DFT results

When Al2YScN4 (P4/mmm) is calculated with DFT (PBE), the hole mass (harmonic mean over directions) is 0.287 m_e.
When TaNbTi2Si4 (Pmmm) ((010) plane strained biaxially by -1.6%) is calculated with DFT (PBEsol) (remark: doubtful: the k-mesh, or the interpolation on it, may be too coarse), the density of states within about 0.2 eV of the Fermi level is 0.532 states/eV per atom.